DFT results

SbOI (P4/nmm) by r²SCAN+D4 -> CBM effective mass 0.30 m₀
P2Se6Zn2 (P-31m) by r²SCAN -> CBM effective mass 0.20 m₀
YSnSbO6 (P321) by r²SCAN -> CBM effective mass 0.39 m₀
rock-salt GaN by r²SCAN -> CBM effective mass 0.25 m₀; vs experimental value: GaN (P63mc): electron mass = 0.2 m_e